Simulation summary

DFT-r2SCAN predicts that Hf4N3Si (P63/mmc, #194) has a states at the Fermi level per eV per atom of its element (Hf 5d) of 0.49, a states at the Fermi level per eV per atom of its element (Si 3p) of 0.37 and a states at the Fermi level per eV per atom of its element (N 2p) of 0.11. r2SCAN+U gives BaLa2Co3O9 (P-3) a states at the Fermi level per eV per atom of its element (Ba 5d) of 0.003, a states at the Fermi level per eV per atom of its element (La 5d) of 0.004, a states at the Fermi level per eV per atom of its element (La 4f) of 0.002, a states at the Fermi level per eV per atom of its element (Co 3d) of 0.13 and a states at the Fermi level per eV per atom of its element (O 2p) of 0.087. DFT-r2SCAN predicts that Ta3Ir5 intermetallic (Cmmm, #65) has a states at the Fermi level per eV per atom of its element (Ta 5d) of 0.67 and a states at the Fermi level per eV per atom of its element (Ir 5d) of 0.40. r2SCAN+rVV10 gives FLa8P3Se4 (R-3m, #166) a states at the Fermi level per eV per atom of its element (La 5d) of 0.72, a states at the Fermi level per eV per atom of its element (La 4f) of 0.13, a states at the Fermi level per eV per atom of its element (P 3p) of 0.063, a states at the Fermi level per eV per atom of its element (Se 4p) of 0.062 and a states at the Fermi level per eV per atom of its element (F 2p) of 0.043. DFT-r2SCAN gives Ca2LaAl6 intermetallic (P6/mmm, #191) a states at the Fermi level per eV per atom of its element (Ca 3d) of 0.44, a states at the Fermi level per eV per atom of its element (La 5d) of 1.05, a states at the Fermi level per eV per atom of its element (La 4f) of 0.064 and a states at the Fermi level per eV per atom of its element (Al 3p) of 0.29. DFT-r2SCAN predicts that Sr4GaSn intermetallic (C2/c, #15) has a states at the Fermi level per eV per atom of its element (Sr 4d) of 0.28, a states at the Fermi level per eV per atom of its element (Ga 4s) of 0.025, a states at the Fermi level per eV per atom of its element (Ga 4p) of 0.37, a states at the Fermi level per eV per atom of its element (Sn 5s) of 0.018 and a states at the Fermi level per eV per atom of its element (Sn 5p) of 0.12. DFT-r2SCAN predicts that SrCr2P2 (strontium chromium phosphide) (I4/mmm, #139) has a states at the Fermi level per eV per atom of its element (Sr 4d) of 0.12, a states at the Fermi level per eV per atom of its element (Cr 3d) of 0.76 and a states at the Fermi level per eV per atom of its element (P 3p) of 0.24. DFT-r2SCAN gives Dy3Ni13B2 (dysprosium nickel boride) (P6/mmm, #191) a states at the Fermi level per eV per atom of its element (Dy 5d) of 0.27, a states at the Fermi level per eV per atom of its element (Ni 3d) of 0.52 and a states at the Fermi level per eV per atom of its element (B 2p) of 0.18. DFT-r2SCAN predicts that La2Rh2Al3 (C2/m) has a states at the Fermi level per eV per atom of its element (La 5d) of 0.80, a states at the Fermi level per eV per atom of its element (La 4f) of 0.081, a states at the Fermi level per eV per atom of its element (Rh 4d) of 0.38 and a states at the Fermi level per eV per atom of its element (Al 3p) of 0.39. r2SCAN+rVV10 gives La4ScS7 (Cm) a states at the Fermi level per eV per atom of its element (La 5d) of 0.25, a states at the Fermi level per eV per atom of its element (La 4f) of 0.042, a states at the Fermi level per eV per atom of its element (Sc 3d) of 0.36 and a states at the Fermi level per eV per atom of its element (S 3p) of 0.016. DFT-r2SCAN predicts that Ti2NbCu intermetallic (P4/mmm, #123) has a states at the Fermi level per eV per atom of its element (Ti 3d) of 1.24, a states at the Fermi level per eV per atom of its element (Nb 4d) of 0.88 and a states at the Fermi level per eV per atom of its element (Cu 3d) of 0.18. DFT-r2SCAN gives Ba8Ag2As (barium silver arsenide) (Cm, #8) a states at the Fermi level per eV per atom of its element (Ba 5d) of 0.74, a states at the Fermi level per eV per atom of its element (Ag 4d) of 0.023, a states at the Fermi level per eV per atom of its element (As 4s) of 0.014 and a states at the Fermi level per eV per atom of its element (As 4p) of 0.10.